- bixbyite In2O3 (space group Ia-3, No. 206), Au(In), charge +2, on the In site with 6 O at 2.18 Å, atom: In with 6 O at 2.11 to 2.29 Å, 3.4 Å from the defect: PBEsol ΔSCF on r²SCAN geometries (remark: such values missed their lab check, which had only other elements) In 3d XPS chemical shift vs. the equivalent site in the defect-free crystal 0.69 eV, In 3d XPS chemical shift vs. the mean of all indium sites in the defect-free crystal 0.71 eV
- amorphous InGaZnO4 with a low mass density of 4.75 g cm⁻³, In atom (neighbours O at 2.03, 2.08, 2.10, 2.27 and 2.34 Å; nearest metal Zn at 2.93 Å; 2.61 Å from the defect) at interstitial H (charge +1; as a hydroxyl; nearest metals In at 2.6 Å, In at 2.6 Å, In at 3.0 Å, Ga at 3.0 Å and Zn at 3.3 Å): LAK ΔSCF on r²SCAN geometries (remark: not checked against measurements; a learned potential made the glass; without the cell's charged background, about 0.2 eV higher per unit of positive charge) In 3d core-level binding energy shift relative to the In average in the defect-free film 0.08 eV
- amorphous In-Zn-O with In:Zn = 1:2, In atom (with a share of the trapped electrons; neighbours O at 2.12, 2.13, 2.22, 2.28 and 2.52 Å; nearest metal Zn at 2.67 Å; 1.97 Å from the defect) at an O vacancy (charge 0; the missing O was bonded to 2 In and 2 Zn; nearest metals In at 2.0 Å, Zn at 2.0 Å, Zn at 2.1 Å, In at 2.4 Å and Zn at 3.4 Å): HSE06 ΔSCF on r²SCAN geometries (remark: not checked against measurements; a learned potential made the glass; it may ionize in a larger cell) In 3d core-level binding energy shift relative to the In average in the defect-free film -0.77 eV
- amorphous In-Ga-O with In:Ga = 2:1, In atom (neighbours O at 2.07, 2.08, 2.19, 2.20 and 2.24 Å; nearest metal Ga at 3.28 Å; 2.59 Å from the defect) at an O vacancy (charge +2; the missing O was bonded to 2 In and 1 Ga; nearest metals Ga at 1.8 Å, In at 2.5 Å, In at 2.6 Å, In at 2.9 Å and In at 3.4 Å): LAK ΔSCF on r²SCAN geometries (remark: not checked against measurements; a learned potential made the glass; includes a lasting rearrangement of the glass; without the cell's charged background, about 0.2 eV higher per unit of positive charge) In 3d core-level binding energy shift relative to the In average in the defect-free film 0.48 eV